First-principles data

C₆H₉N₃O₅S (No. 9) by r²SCAN + spin-orbit coupling → valence-band spin splitting 1 meV, conduction-band spin splitting 0.00 meV
C₂₁H₁₃CdNO₄ (No. 2) by r²SCAN + spin-orbit coupling → valence-band spin splitting 0.00 meV, linear-in-k valence-band spin-splitting parameter 0.00 eV Å, conduction-band spin splitting 0.00 meV, CB spin-splitting coefficient α 0.00 eV Å
RbK5Bi2 (P3m1) by r²SCAN + spin-orbit coupling → valence-band spin splitting 0.00 meV, conduction-band spin splitting 0.00 meV, CB spin-splitting coefficient α 0.15 eV Å
FrCu₂Cl₃ (No. 63) by r²SCAN + spin-orbit coupling → valence-band spin splitting 0.00 meV, linear-in-k valence-band spin-splitting parameter 0.00 eV Å, conduction-band spin splitting 0.00 meV, CB spin-splitting coefficient α 0.00 eV Å